DFT-r2SCAN run on La2MoO6 (P-62m) finished: mass density = 7.35 g/cm³, ΔE vs. competing phases = 465 meV/atom, atomization energy per atom = 6.11 eV atom⁻¹
r2SCAN+rVV10 run on Al1 Na1 Ni2 O6 (C2/m) finished: formation energy = -1.8 eV atom⁻¹
DFT-PBE run on MnB (I41/amd) finished: shear modulus G = 177 GPa, elastic modulus (E) = 429 GPa
PBE+U run on F6 Li1 Mn2 (Pc) finished: mean atomic volume = 12 Å3/atom
r2SCAN+rVV10 run on C2 In1 La6 Mg1 (Pmc2_1) finished: formation energy = -0.3 eV atom⁻¹
DFT-r2SCAN run on monoclinic Sr2CaWO6 finished: net spin moment = 0.0 μ_B/atom
r2SCAN+U run on I3 Mn1 Rb1 (P6_3/mmc) finished: mass density = 4.28 g/cm³, ΔE vs. competing phases = 20 meV/atom
DFT-r2SCAN run on KBa2Hf2SbO9 (P-3m1) finished: formation energy = -3.1 eV atom⁻¹